Compound; Symmetry; System; Theory; Remark; Highest zone-center phonon [cm⁻¹]
TiW; Cmmm; +1.6% biaxial strain in the (010) plane, other dimensions held; EAM (force field); without LO-TO splitting; 261
CoNi₂Fe₃; P3m1; -; PET-OMat-S (machine-learned potential); without LO-TO splitting; 266